Relaxed structures from a DFT study of interstitial Be at the B core of the 30° Shockley partial in BAs (F-43m)

They can include metastable forms and reference structures, such as a clean host or a free molecule. Learned potentials proposed many of the starting structures, and made any amorphous part.

The defect in the perfect supercell (As288B288Be, charge -2), relaxed in r2SCAN:
577
Lattice="17.5808 -16.5754 0 17.5808 16.5754 0 0 0 13.5337" pbc="T T T"
B 17.583 -16.562 0.003
As 17.584 -14.493 0.003
B 19.537 -13.806 0.003
As 13.674 -11.733 0.002
As 19.537 -11.736 0.003
B 15.629 -11.045 0.003
B 21.49 -11.049 0.003
As 9.765 -8.974 0.003
As 15.629 -8.975 0.003
As 21.492 -8.977 0.003
B 11.72 -8.285 0.003
B 17.584 -8.286 0.003
B 23.447 -8.288 0.004
As 11.719 -6.215 0.003
As 17.584 -6.216 0.003
As 23.45 -6.216 0.006
B 7.811 -5.525 0.003
B 13.674 -5.526 0.003
B 19.538 -5.526 0.003
B 25.406 -5.52 0.006
As 7.81 -3.454 0.003
As 13.674 -3.456 0.003
As 19.537 -3.454 0.003
As 25.399 -3.446 0.004
B 3.902 -2.763 0.002
B 9.765 -2.766 0.003
B 15.629 -2.767 0.002
B 21.49 -2.762 0.003
As 3.903 -0.691 0.003
As 9.765 -0.695 0.003
As 15.629 -0.696 0.002
As 21.49 -0.69 0.002
As 33.212 -0.67 0.005
B 5.856 -0.004 0.003
B 11.72 -0.008 0.002
B 17.583 -0.006 0.002
B 23.442 0.003 0.002
B 29.3 0.02 0.002
As 5.857 2.067 0.003
As 11.72 2.062 0.002
As 17.582 2.065 0.001
As 23.441 2.075 0.002
As 29.3 2.086 0.002
B 13.675 2.749 0.001
B 7.809 2.752 0.003
B 19.534 2.76 0.002
B 25.393 2.77 0.002
B 31.255 2.772 0.002
As 7.809 4.821 0.003
As 13.675 4.816 0
As 19.533 4.832 0.001
As 25.392 4.84 0.002
B 9.761 5.502 0.003
B 21.485 5.525 0.002
B 27.346 5.532 0.002
As 21.485 7.598 0.002
B 17.579 8.282 0.001
B 23.438 8.29 0.002
As 23.437 10.361 0.002
B 13.674 11.106 -0.001
B 19.534 11.051 0.001
As 19.529 13.124 0.002
B 16.607 -13.803 1.695
As 16.607 -11.733 1.695
As 22.464 -11.743 1.694
B 12.697 -11.045 1.695
B 18.56 -11.045 1.695
As 12.697 -8.974 1.695
As 18.561 -8.976 1.695
As 24.421 -8.984 1.695
B 8.788 -8.285 1.695
B 14.651 -8.286 1.695
B 20.515 -8.286 1.694
As 8.788 -6.215 1.695
As 14.652 -6.215 1.695
As 20.516 -6.215 1.694
As 26.382 -6.226 1.695
B 10.742 -5.526 1.694
B 16.606 -5.526 1.694
B 22.469 -5.523 1.695
B 28.325 -5.466 1.696
As 4.879 -3.454 1.694
As 10.743 -3.455 1.694
As 16.606 -3.455 1.694
As 22.467 -3.451 1.694
As 28.306 -3.405 1.696
B 6.833 -2.765 1.694
B 12.697 -2.767 1.694
B 18.559 -2.765 1.694
B 24.421 -2.758 1.694
B 30.277 -2.743 1.695
As 0.976 -0.683 1.694
As 6.833 -0.695 1.695
As 12.697 -0.696 1.694
As 18.559 -0.694 1.694
As 24.42 -0.686 1.694
As 30.278 -0.66 1.695
B 2.928 0.002 1.695
B 8.787 -0.007 1.694
B 14.651 -0.007 1.694
B 20.512 -0.001 1.694
B 26.372 0.012 1.695
B 32.233 0.02 1.694
As 2.93 2.074 1.695
As 8.787 2.063 1.695
As 14.651 2.062 1.694
As 20.511 2.071 1.694
As 26.37 2.082 1.694
As 32.233 2.085 1.694
B 4.882 2.76 1.694
B 10.741 2.75 1.695
B 16.605 2.752 1.694
B 22.464 2.764 1.694
B 28.323 2.773 1.695
As 10.741 4.817 1.695
As 16.605 4.821 1.693
As 22.463 4.836 1.694
As 28.323 4.842 1.695
B 6.836 5.518 1.695
B 12.697 5.499 1.694
B 18.556 5.52 1.693
B 24.416 5.529 1.694
As 12.696 7.576 1.694
As 18.555 7.592 1.693
As 24.415 7.6 1.694
B 14.671 8.224 1.691
B 8.796 8.268 1.694
B 20.509 8.287 1.693
As 14.721 10.271 1.69
As 20.509 10.359 1.693
Be 12.696 11.006 1.692
B 22.461 11.05 1.694
B 16.63 11.069 1.691
As 16.599 13.144 1.694
B 18.555 13.819 1.694
B 17.584 -16.561 3.386
As 17.584 -14.493 3.386
B 19.536 -13.807 3.387
As 13.674 -11.733 3.387
As 19.537 -11.736 3.386
B 15.629 -11.045 3.386
B 21.491 -11.048 3.386
As 9.765 -8.974 3.387
As 15.629 -8.975 3.386
As 21.492 -8.977 3.386
B 11.72 -8.285 3.386
B 17.584 -8.286 3.386
B 23.446 -8.288 3.386
As 11.72 -6.215 3.386
As 17.584 -6.216 3.386
As 23.449 -6.215 3.383
B 7.81 -5.525 3.386
B 13.675 -5.526 3.386
B 19.538 -5.526 3.386
B 25.404 -5.52 3.384
As 7.81 -3.454 3.386
As 13.674 -3.456 3.386
As 19.538 -3.454 3.386
As 25.398 -3.446 3.386
As 31.262 -3.402 3.404
B 3.902 -2.763 3.386
B 9.765 -2.766 3.386
B 15.629 -2.767 3.386
B 21.49 -2.763 3.386
B 27.339 -2.731 3.394
As 3.903 -0.691 3.386
As 9.765 -0.695 3.386
As 15.629 -0.697 3.386
As 21.49 -0.69 3.386
As 27.347 -0.668 3.393
As 33.212 -0.67 3.384
B 5.856 -0.004 3.386
B 11.72 -0.008 3.387
B 17.583 -0.006 3.386
B 23.442 0.003 3.386
B 29.299 0.021 3.388
As 5.856 2.066 3.387
As 11.72 2.062 3.387
As 17.582 2.065 3.386
As 23.441 2.075 3.386
As 29.299 2.086 3.388
B 13.675 2.749 3.387
B 7.809 2.752 3.387
B 19.534 2.759 3.386
B 25.393 2.77 3.387
B 31.255 2.773 3.387
As 7.809 4.821 3.386
As 13.674 4.816 3.387
As 19.533 4.832 3.386
As 25.392 4.841 3.387
B 9.76 5.5 3.386
B 15.629 5.502 3.391
B 21.485 5.525 3.386
B 27.346 5.531 3.387
As 9.755 7.565 3.39
As 15.635 7.566 3.393
As 21.485 7.597 3.385
B 11.707 8.224 3.405
B 17.578 8.282 3.384
B 23.438 8.29 3.386
As 11.682 10.272 3.448
As 17.581 10.357 3.387
As 23.437 10.361 3.386
B 13.667 11.11 3.378
B 19.532 11.052 3.384
As 19.529 13.124 3.386
B 15.634 13.844 3.39
B 16.605 -13.806 5.078
As 16.606 -11.736 5.078
As 22.465 -11.742 5.078
B 12.697 -11.044 5.079
B 18.559 -11.048 5.078
As 12.697 -8.974 5.079
As 18.561 -8.976 5.078
As 24.417 -8.982 5.079
B 8.788 -8.284 5.078
B 14.651 -8.286 5.078
B 20.514 -8.287 5.078
As 8.788 -6.214 5.078
As 14.652 -6.215 5.078
As 20.515 -6.216 5.077
As 26.366 -6.217 5.08
B 10.742 -5.525 5.078
B 16.606 -5.527 5.078
B 22.47 -5.524 5.076
B 28.308 -5.505 5.1
As 4.88 -3.453 5.078
As 10.743 -3.455 5.078
As 16.606 -3.456 5.078
As 22.467 -3.452 5.077
As 28.326 -3.429 5.076
B 6.833 -2.764 5.078
B 12.697 -2.767 5.078
B 18.56 -2.765 5.078
B 24.419 -2.759 5.078
B 30.276 -2.73 5.089
As 0.974 -0.687 5.077
As 6.834 -0.693 5.078
As 12.697 -0.696 5.078
As 18.559 -0.695 5.078
As 24.419 -0.685 5.078
As 30.272 -0.669 5.082
B 2.928 0.001 5.078
B 8.788 -0.005 5.079
B 14.652 -0.009 5.079
B 20.512 -0.001 5.077
B 26.369 0.016 5.081
B 32.23 0.011 5.078
As 2.929 2.073 5.078
As 8.788 2.065 5.079
As 14.652 2.061 5.079
As 20.511 2.071 5.077
As 26.369 2.084 5.081
As 32.231 2.082 5.079
B 4.882 2.761 5.079
B 10.742 2.751 5.079
B 16.606 2.751 5.08
B 22.464 2.764 5.078
B 28.323 2.775 5.08
As 10.742 4.821 5.079
As 16.605 4.821 5.081
As 22.463 4.836 5.078
As 28.323 4.844 5.08
B 6.837 5.521 5.078
B 12.7 5.501 5.083
B 18.556 5.521 5.078
B 24.416 5.53 5.078
As 12.698 7.565 5.09
As 18.555 7.594 5.078
As 24.415 7.6 5.078
B 8.79 8.282 5.079
B 14.646 8.268 5.071
B 20.508 8.287 5.077
As 14.641 10.35 5.066
As 20.507 10.359 5.078
B 16.594 11.054 5.07
B 22.461 11.051 5.078
As 16.599 13.129 5.076
B 18.554 13.815 5.077
B 17.578 -16.572 6.77
As 17.58 -14.5 6.77
B 19.534 -13.811 6.77
As 13.673 -11.734 6.771
As 19.535 -11.74 6.77
B 21.489 -11.051 6.77
B 15.628 -11.046 6.77
As 9.765 -8.972 6.77
As 15.629 -8.976 6.77
As 21.489 -8.979 6.77
B 11.72 -8.284 6.77
B 17.583 -8.287 6.77
B 23.442 -8.289 6.77
As 11.72 -6.214 6.77
As 17.584 -6.216 6.769
As 23.442 -6.216 6.77
B 7.81 -5.524 6.769
B 13.675 -5.526 6.77
B 19.538 -5.527 6.769
B 25.393 -5.524 6.771
As 7.811 -3.454 6.77
As 13.675 -3.456 6.77
As 19.537 -3.456 6.769
As 25.396 -3.45 6.769
As 31.252 -3.445 6.768
B 3.903 -2.762 6.769
B 9.765 -2.765 6.77
B 15.63 -2.768 6.769
B 21.49 -2.763 6.769
B 27.348 -2.754 6.77
As 3.904 -0.691 6.77
As 9.766 -0.695 6.77
As 15.63 -0.698 6.769
As 21.489 -0.691 6.769
As 27.346 -0.679 6.771
As 33.205 -0.684 6.768
B 5.858 -0.002 6.77
B 11.72 -0.007 6.77
B 17.583 -0.008 6.77
B 23.441 0.003 6.769
B 29.298 0.018 6.773
As 5.859 2.07 6.77
As 11.721 2.063 6.771
As 17.583 2.063 6.77
As 23.441 2.076 6.769
As 29.298 2.086 6.773
B 13.676 2.749 6.772
B 7.813 2.758 6.77
B 19.534 2.759 6.769
B 25.392 2.773 6.771
B 31.253 2.771 6.771
As 7.813 4.83 6.77
As 13.676 4.818 6.773
As 19.533 4.832 6.769
As 25.392 4.843 6.771
B 9.767 5.518 6.77
B 15.627 5.515 6.77
B 21.485 5.526 6.769
B 27.345 5.534 6.77
As 9.767 7.591 6.769
As 15.624 7.59 6.768
As 21.484 7.598 6.769
B 11.718 8.28 6.769
B 17.575 8.286 6.767
B 23.437 8.291 6.77
As 11.719 10.357 6.774
As 17.571 10.36 6.766
As 23.437 10.361 6.77
B 13.668 11.056 6.763
B 19.526 11.052 6.767
As 19.529 13.124 6.769
B 15.624 13.817 6.768
B 16.604 -13.809 8.461
As 16.605 -11.737 8.462
As 22.465 -11.742 8.461
B 12.696 -11.044 8.461
B 18.558 -11.049 8.462
As 12.697 -8.974 8.461
As 18.559 -8.978 8.462
As 24.418 -8.98 8.462
B 8.788 -8.283 8.461
B 14.651 -8.286 8.462
B 20.513 -8.288 8.461
As 8.788 -6.213 8.461
As 14.652 -6.215 8.462
As 20.513 -6.216 8.462
As 26.37 -6.217 8.461
B 10.742 -5.525 8.461
B 16.607 -5.527 8.461
B 22.465 -5.525 8.462
B 28.321 -5.521 8.461
As 4.88 -3.453 8.461
As 10.743 -3.455 8.461
As 16.606 -3.457 8.461
As 22.466 -3.453 8.461
As 28.325 -3.447 8.461
B 6.834 -2.763 8.461
B 12.697 -2.767 8.461
B 18.56 -2.767 8.461
B 24.42 -2.76 8.461
B 30.277 -2.757 8.461
As 0.974 -0.688 8.461
As 6.835 -0.692 8.461
As 12.698 -0.697 8.461
As 18.56 -0.696 8.461
As 24.419 -0.687 8.461
As 30.276 -0.681 8.461
B 2.928 0 8.461
B 8.789 -0.004 8.461
B 14.653 -0.01 8.461
B 20.512 -0.002 8.461
B 26.37 0.009 8.461
B 32.231 0.006 8.461
As 2.929 2.073 8.462
As 8.789 2.068 8.462
As 14.653 2.059 8.461
As 20.511 2.07 8.461
As 26.369 2.082 8.461
As 32.23 2.078 8.461
B 4.883 2.761 8.461
B 10.743 2.756 8.461
B 16.606 2.753 8.46
B 22.464 2.765 8.461
B 28.321 2.777 8.462
As 10.743 4.827 8.461
As 16.604 4.826 8.46
As 22.463 4.837 8.461
As 28.322 4.845 8.462
B 6.837 5.522 8.462
B 12.697 5.515 8.461
B 18.555 5.522 8.46
B 24.415 5.532 8.461
As 12.696 7.59 8.46
As 18.553 7.596 8.46
As 24.415 7.602 8.461
B 8.79 8.285 8.461
B 14.647 8.284 8.46
B 20.506 8.288 8.46
As 14.647 10.359 8.46
As 20.504 10.36 8.46
B 16.599 11.052 8.46
B 22.459 11.051 8.461
As 16.601 13.125 8.461
B 18.554 13.814 8.461
B 13.676 2.748 10.149
As 13.677 4.817 10.148
B 15.628 5.515 10.15
As 11.721 10.356 10.148
B 17.579 -16.572 10.153
As 17.58 -14.5 10.153
B 19.534 -13.811 10.153
As 13.673 -11.734 10.153
As 19.535 -11.739 10.153
B 21.489 -11.05 10.153
B 15.628 -11.046 10.153
As 9.765 -8.972 10.153
As 15.629 -8.976 10.153
As 21.49 -8.979 10.153
B 11.719 -8.284 10.153
B 17.583 -8.287 10.154
B 23.443 -8.289 10.153
As 11.72 -6.214 10.153
As 17.584 -6.217 10.154
As 23.443 -6.216 10.153
B 7.81 -5.524 10.152
B 13.675 -5.526 10.153
B 19.538 -5.526 10.154
B 25.395 -5.523 10.151
As 7.81 -3.454 10.153
As 13.675 -3.456 10.153
As 19.537 -3.456 10.153
As 25.397 -3.45 10.153
As 31.253 -3.445 10.155
B 3.903 -2.763 10.153
B 9.765 -2.765 10.153
B 15.629 -2.768 10.153
B 21.49 -2.763 10.153
B 27.348 -2.754 10.153
As 3.904 -0.69 10.153
As 9.766 -0.695 10.153
As 15.63 -0.699 10.152
As 21.49 -0.691 10.152
As 27.347 -0.68 10.152
As 33.206 -0.685 10.154
B 5.858 -0.002 10.153
B 11.72 -0.007 10.152
B 17.583 -0.007 10.151
B 23.441 0.003 10.153
B 29.299 0.016 10.15
As 5.859 2.07 10.153
As 11.721 2.063 10.152
As 17.583 2.063 10.15
As 23.441 2.075 10.152
As 29.298 2.085 10.151
B 7.813 2.758 10.153
B 19.534 2.759 10.152
B 25.392 2.772 10.152
B 31.253 2.771 10.152
As 7.814 4.83 10.153
As 19.533 4.832 10.152
As 25.392 4.843 10.152
B 9.767 5.517 10.153
B 21.485 5.526 10.152
B 27.345 5.534 10.153
As 9.768 7.591 10.153
As 15.625 7.589 10.151
As 21.484 7.598 10.152
B 11.719 8.281 10.152
B 17.576 8.286 10.153
B 23.437 8.291 10.152
As 17.572 10.359 10.154
As 23.437 10.362 10.152
B 13.67 11.055 10.157
B 19.527 11.051 10.153
As 19.53 13.124 10.153
B 15.624 13.817 10.154
B 16.605 -13.806 11.845
As 16.605 -11.736 11.845
As 22.464 -11.742 11.845
B 12.697 -11.044 11.845
B 18.559 -11.048 11.845
As 12.697 -8.974 11.845
As 18.56 -8.976 11.845
As 24.418 -8.981 11.845
B 8.788 -8.284 11.845
B 14.651 -8.286 11.845
B 20.514 -8.287 11.846
As 8.788 -6.214 11.845
As 14.652 -6.215 11.845
As 20.516 -6.216 11.846
As 26.368 -6.218 11.843
B 10.742 -5.525 11.845
B 16.606 -5.527 11.845
B 22.471 -5.524 11.846
B 28.313 -5.505 11.824
As 4.88 -3.453 11.845
As 10.742 -3.455 11.845
As 16.606 -3.456 11.845
As 22.467 -3.452 11.845
As 28.327 -3.43 11.849
B 6.833 -2.764 11.845
B 12.697 -2.767 11.844
B 18.56 -2.766 11.844
B 24.42 -2.759 11.845
B 30.276 -2.733 11.834
As 0.974 -0.687 11.845
As 6.834 -0.693 11.845
As 12.697 -0.696 11.844
As 18.559 -0.695 11.844
As 24.419 -0.685 11.844
As 30.273 -0.67 11.841
B 2.928 0.001 11.845
B 8.788 -0.005 11.845
B 14.652 -0.009 11.843
B 20.512 -0.001 11.844
B 26.37 0.015 11.842
B 32.231 0.011 11.845
As 2.929 2.073 11.845
As 8.788 2.065 11.845
As 14.652 2.061 11.842
As 20.511 2.071 11.844
As 26.369 2.084 11.842
As 32.232 2.082 11.844
B 4.882 2.761 11.845
B 10.742 2.751 11.843
B 16.606 2.751 11.84
B 22.464 2.764 11.844
B 28.323 2.774 11.843
As 10.743 4.821 11.843
As 16.606 4.82 11.839
As 22.463 4.836 11.844
As 28.323 4.843 11.843
B 6.837 5.521 11.845
B 12.701 5.5 11.839
B 18.556 5.52 11.843
B 24.416 5.53 11.844
As 12.698 7.564 11.832
As 18.556 7.594 11.842
As 24.415 7.6 11.844
B 8.791 8.282 11.844
B 14.647 8.267 11.846
B 20.508 8.287 11.844
As 14.646 10.348 11.85
As 20.508 10.359 11.843
B 16.596 11.053 11.849
B 22.462 11.051 11.844
As 16.6 13.128 11.845
B 18.554 13.815 11.844
As 31.263 -3.408 13.521
B 27.34 -2.732 13.53
As 27.348 -0.67 13.531
B 15.63 5.5 13.529
As 9.757 7.565 13.532
As 15.636 7.564 13.526
B 11.71 8.221 13.517
As 11.688 10.271 13.477
As 17.583 10.357 13.531
B 15.636 13.842 13.532
